DFT results

With HSE06 on r²SCAN geometries, we obtain for an O atom (neighbours Zn at 2.06 Å (which has 3 O), Zn at 2.08 Å (4 O), Zn at 2.09 Å (5 O), In at 2.14 Å (5 O); 2.6 Å from the defect) at an O vacancy holding one H (charge +1; as H on metal; the missing O was bonded to 1 In and 3 Zn; nearest metals Zn at 2.0 Å, Zn at 2.0 Å, In at 2.4 Å, Zn at 2.4 Å and Zn at 3.2 Å) in amorphous InZnO_x (In/Zn = 1/3) (remark: such values missed their lab check; a learned potential made the glass) an oxygen-17 quadrupolar coupling C_Q of 5.22 MHz and an electric-field-gradient (EFG) asymmetry η of 0.56.

With HSE06 on r²SCAN geometries, we obtain for an O atom (bonded to 2 In and 1 Ga; 3.00 Å from the defect) at interstitial H (charge -1; as a hydroxyl; nearest metals In at 2.4 Å, In at 2.7 Å, In at 2.7 Å, In at 2.8 Å and In at 3.0 Å) in amorphous InGaO_x (In/Ga = 1/2) (remark: such values missed their lab check; a learned potential made the glass; it may ionize in a larger cell; metals trap two of the electrons, and in HSE06 such forms are almost never as stable as charge +1; includes a lasting rearrangement of the glass) an oxygen-17 quadrupolar coupling C_Q of 5.23 MHz.

Calculations on an O atom (bonded to 3 In; 3.24 Å from the defect) at an O vacancy holding one H (charge +1; as H on metal; the missing O was bonded to 2 In and 2 Zn; nearest metals Zn at 1.9 Å, In at 2.1 Å, In at 2.9 Å, Zn at 3.1 Å and Ga at 3.1 Å) in amorphous In-Ga-Zn-O (In:Ga:Zn = 3:1:2) with r2SCAN meta-GGA (remark: such values missed their lab check; a learned potential made the glass) yield an oxygen-17 quadrupolar coupling C_Q of 4.34 MHz and an electric-field-gradient (EFG) asymmetry η of 0.54.

With HSE06 on r²SCAN geometries, we obtain for an O atom (bonded to 1 Ga and 2 Zn; 2.67 Å from the defect) at interstitial H (charge -1; as H on metal; nearest metals Ga at 1.6 Å, Zn at 2.0 Å, Zn at 2.1 Å, Zn at 3.2 Å and Zn at 3.3 Å) in amorphous In-Ga-Zn-O (In:Ga:Zn = 1:3:6) (remark: such values missed their lab check; a learned potential made the glass; usually not the lowest form at this charge; the sign means little, as η is near 1) an oxygen-17 quadrupolar coupling C_Q of -4.83 MHz.

Calculations on an O atom (bonded to 2 In and 1 Ga at 1.82 to 2.24 Å) in amorphous InGaO_x (In/Ga = 3/1) (defect-free, quenched sample 3) with LAK on r²SCAN geometries (remark: such values missed their lab check; a learned potential made the glass) yield an oxygen-17 quadrupolar coupling C_Q of 4.95 MHz.

With LAK on r²SCAN geometries, we obtain for an O atom (bonded to 2 In and 1 Ga; 2.75 Å from the defect) at interstitial H (charge -1; as a hydroxyl; nearest metals In at 2.5 Å, Zn at 2.7 Å, In at 2.7 Å, In at 2.8 Å and Zn at 3.1 Å) in amorphous In-Ga-Zn-O (In:Ga:Zn = 3:1:1) (remark: such values missed their lab check; a learned potential made the glass; it may ionize in a larger cell; metals trap two of the electrons, and in HSE06 such forms are almost never as stable as charge +1) an oxygen-17 quadrupolar coupling C_Q of 2.92 MHz.

Calculations on an O atom (bonded to 1 In and 2 Ga; 2.88 Å from the defect) at interstitial H (charge -1; as H on metal; nearest metals Ga at 1.9 Å, In at 1.9 Å, Ga at 3.2 Å, Ga at 3.2 Å and Ga at 3.4 Å) in amorphous-phase InGaZnO4 with r2SCAN meta-GGA (remark: such values missed their lab check; a learned potential made the glass; usually not the lowest form at this charge; includes a lasting rearrangement of the glass) yield an oxygen-17 quadrupolar coupling C_Q of 5.89 MHz and an electric-field-gradient (EFG) asymmetry η of 0.28.

With LAK on r²SCAN geometries, we obtain for an O atom (bonded to 3 In at 2.03 to 2.20 Å) in amorphous In-Ga-Zn-O (In:Ga:Zn = 4:1:1) (defect-free, quenched sample 3) (remark: such values missed their lab check; a learned potential made the glass) an oxygen-17 quadrupolar coupling C_Q of 4.42 MHz.

Calculations on an O atom (bonded to 3 In and 1 Ga; 2.95 Å from the defect) at interstitial H (charge -1; as H on metal; nearest metals Ga at 1.7 Å, In at 2.0 Å, Ga at 2.7 Å, In at 3.3 Å and In at 3.3 Å) in amorphous InGaO_x (In/Ga = 1/1) with LAK on r²SCAN geometries (remark: such values missed their lab check; a learned potential made the glass; usually not the lowest form at this charge) yield an oxygen-17 quadrupolar coupling C_Q of 1.65 MHz.

Calculations on an O atom (bonded to 1 In, 1 Ga and 1 Zn; 2.84 Å from the defect) at an O vacancy holding two H (charge 0; as two H on metals; the missing O was bonded to 2 Ga and 1 Zn; nearest metals Ga at 1.9 Å, Ga at 2.0 Å, Zn at 2.2 Å, Ga at 3.1 Å and Ga at 3.2 Å) in amorphous In-Ga-Zn-O (In:Ga:Zn = 1:3:2) with HSE06 on r²SCAN geometries (remark: such values missed their lab check; a learned potential made the glass) yield an oxygen-17 quadrupolar coupling C_Q of 5.83 MHz.

With r²SCAN with semicore states, we obtain for an O atom (bonded to 1 In and 2 Zn at 1.94 to 2.17 Å) in amorphous In-Ga-Zn oxide (In:Ga:Zn = 1:1:2) (defect-free, quenched sample 1) (remark: such values missed their lab check; a learned potential made the glass) an oxygen-17 quadrupolar coupling C_Q of 4.34 MHz.

With LAK on r²SCAN geometries, we obtain for an O atom (bonded to 3 In; 3.04 Å from the defect) at an O vacancy holding one H (charge +1; as H on metal; the missing O was bonded to 3 In; nearest metals In at 1.9 Å, In at 2.3 Å, In at 2.4 Å, In at 3.4 Å and In at 4.0 Å) in amorphous In2O3 (remark: such values missed their lab check; a learned potential made the glass) an oxygen-17 quadrupolar coupling C_Q of 4.23 MHz.

Calculations on an O atom (bonded to 4 In; 2.96 Å from the defect) at interstitial H (charge -1; as H on metal; nearest metals In at 2.1 Å, In at 2.2 Å, In at 2.2 Å, In at 2.9 Å and Zn at 2.9 Å) in amorphous In-Ga-Zn-O (In:Ga:Zn = 5:1:6) with LAK on r²SCAN geometries (remark: such values missed their lab check; a learned potential made the glass; usually not the lowest form at this charge) yield an oxygen-17 quadrupolar coupling C_Q of 3.66 MHz.

With r2SCAN meta-GGA, we obtain for an O atom (bonded to 2 Ga and 1 Zn; 2.76 Å from the defect) at interstitial H (charge -1; as H on metal; nearest metals Zn at 1.7 Å, Zn at 1.7 Å, Zn at 2.6 Å, Ga at 2.6 Å and Zn at 3.4 Å) in amorphous GaZnO_x (Ga/Zn = 1/2) (remark: such values missed their lab check; a learned potential made the glass; usually not the lowest form at this charge) an oxygen-17 quadrupolar coupling C_Q of 5.74 MHz and an electric-field-gradient (EFG) asymmetry η of 0.56.

Calculations on an O atom (bonded to 2 In and 1 Ga; 1.77 Å from the defect) at interstitial H (charge -1; as a hydroxyl; nearest metals In at 2.5 Å, Zn at 2.5 Å, In at 2.6 Å, In at 2.6 Å and Zn at 2.7 Å) in amorphous In-Ga-Zn-O (In:Ga:Zn = 2:1:1) with HSE06 on r²SCAN geometries (remark: such values missed their lab check; a learned potential made the glass; metals trap two of the electrons, and in HSE06 such forms are almost never as stable as charge +1) yield an oxygen-17 quadrupolar coupling C_Q of 4.45 MHz.

With HSE06 on r²SCAN geometries, we obtain for an O atom (bonded to 2 In and 1 Ga; 3.21 Å from the defect) at an O vacancy (charge +2; the missing O was bonded to 1 In, 1 Ga and 1 Zn; nearest metals Zn at 2.0 Å, Ga at 2.5 Å, In at 2.5 Å, Zn at 3.2 Å and Ga at 3.6 Å) in amorphous In-Ga-Zn-O (In:Ga:Zn = 4:2:3) (remark: such values missed their lab check; a learned potential made the glass) an oxygen-17 quadrupolar coupling C_Q of 4.70 MHz.

Calculations on an O atom (bonded to 2 In, 1 Ga and 1 Zn; 3.03 Å from the defect) at interstitial H (charge -1; as H on metal; nearest metals In at 1.9 Å, In at 2.0 Å, Ga at 2.8 Å, Ga at 3.0 Å and In at 3.5 Å) in amorphous In-Ga-Zn oxide (In:Ga:Zn = 3:2:1) with r2SCAN meta-GGA (remark: such values missed their lab check; a learned potential made the glass; the structure isn't a minimum in HSE06; usually not the lowest form at this charge) yield an oxygen-17 quadrupolar coupling C_Q of -3.95 MHz and an electric-field-gradient (EFG) asymmetry η of 0.25.

With r2SCAN meta-GGA, we obtain for an O atom (bonded to 2 Ga and 2 Zn; 3.80 Å from the defect) at an O vacancy holding one H (charge -1; as H on metal; the missing O was bonded to 1 Ga and 2 Zn; nearest metals Zn at 2.0 Å, Zn at 2.0 Å, Ga at 2.1 Å, In at 2.6 Å and Ga at 3.3 Å) in amorphous In-Ga-Zn-O (In:Ga:Zn = 5:1:3) (remark: such values missed their lab check; a learned potential made the glass; metals trap two of the electrons, and in HSE06 such forms are almost never as stable as charge +1) an oxygen-17 quadrupolar coupling C_Q of 3.33 MHz and an electric-field-gradient (EFG) asymmetry η of 0.81.

With HSE06 on r²SCAN geometries, we obtain for an O atom (bonded to 1 In and 2 Ga; 3.50 Å from the defect) at an O vacancy holding one H (charge +1; as H on metal; the missing O was bonded to 1 Ga and 3 Zn; nearest metals Zn at 1.7 Å, Zn at 1.9 Å, Zn at 2.1 Å, Ga at 2.7 Å and In at 3.5 Å) in amorphous In-Ga-Zn-O (In:Ga:Zn = 1:2:1) (remark: such values missed their lab check; a learned potential made the glass) an oxygen-17 quadrupolar coupling C_Q of 6.28 MHz.

With r²SCAN with semicore states, we obtain for an O atom (bonded to 3 Ga at 1.83 to 2.07 Å) in amorphous-phase Ga2O3 (defect-free, quenched sample 1) (remark: such values missed their lab check; a learned potential made the glass) an oxygen-17 quadrupolar coupling C_Q of 6.84 MHz.

With r2SCAN meta-GGA, we obtain for an O atom (bonded to 1 In and 2 Ga; 3.10 Å from the defect) at interstitial H (charge -1; as H on metal; nearest metals In at 1.9 Å, In at 2.0 Å, Zn at 2.5 Å, Ga at 2.7 Å and Zn at 3.1 Å) in amorphous In-Ga-Zn-O (In:Ga:Zn = 2:2:1) (remark: such values missed their lab check; a learned potential made the glass; usually not the lowest form at this charge; includes a lasting rearrangement of the glass; the sign means little, as η is near 1) an oxygen-17 quadrupolar coupling C_Q of -4.14 MHz and an electric-field-gradient (EFG) asymmetry η of 0.90.

With LAK on r²SCAN geometries, we obtain for an O atom (bonded to 3 In and 1 Ga; 2.40 Å from the defect) at interstitial H (charge -1; as H on metal; nearest metals In at 1.9 Å, In at 2.0 Å, In at 2.4 Å, Ga at 2.7 Å and Ga at 3.2 Å) in amorphous InGaO_x (In/Ga = 2/1) (remark: such values missed their lab check; a learned potential made the glass; usually not the lowest form at this charge) an oxygen-17 quadrupolar coupling C_Q of -1.98 MHz.

With HSE06 on r²SCAN geometries, we obtain for an O atom (bonded to 2 In and 2 Zn; 3.24 Å from the defect) at an O vacancy holding one H (charge -1; as H on metal; the missing O was bonded to 4 Zn; nearest metals Zn at 1.9 Å, Zn at 2.1 Å, Zn at 2.1 Å, Zn at 2.8 Å and Zn at 3.0 Å) in amorphous In-Ga-Zn-O (In:Ga:Zn = 1:1:4) (remark: such values missed their lab check; a learned potential made the glass; it may ionize in a larger cell; metals trap two of the electrons, and in HSE06 such forms are almost never as stable as charge +1) an oxygen-17 quadrupolar coupling C_Q of -3.17 MHz.

Calculations on an O atom (bonded to 3 In at 2.08 to 2.27 Å) in amorphous In-Ga-Zn oxide (In:Ga:Zn = 10:1:1) (defect-free, quenched sample 1) with r²SCAN with semicore states (remark: such values missed their lab check; a learned potential made the glass) yield an oxygen-17 quadrupolar coupling C_Q of -2.83 MHz.

With HSE06 on r²SCAN geometries, we obtain for an O atom (bonded to 3 In at 2.08 to 2.14 Å) in amorphous InZnO_x (In/Zn = 2/1) (defect-free, quenched sample 2) (remark: such values missed their lab check; a learned potential made the glass) an oxygen-17 quadrupolar coupling C_Q of 4.07 MHz.

With HSE06 on r²SCAN geometries, we obtain for an O atom (bonded to 2 In, 1 Ga and 2 Zn; to 1 In, 1 Ga and 2 Zn without the defect; 3.50 Å from the defect) at an O vacancy holding one H (charge -1; as H on metal; the missing O was bonded to 1 In, 1 Ga and 2 Zn; nearest metals In at 1.9 Å, Ga at 1.9 Å, Zn at 2.4 Å, Zn at 2.4 Å and Zn at 3.4 Å) in amorphous In-Ga-Zn oxide (In:Ga:Zn = 2:1:3) (remark: such values missed their lab check; a learned potential made the glass; it may ionize in a larger cell; metals trap two of the electrons, and in HSE06 such forms are almost never as stable as charge +1) an oxygen-17 quadrupolar coupling C_Q of -3.52 MHz.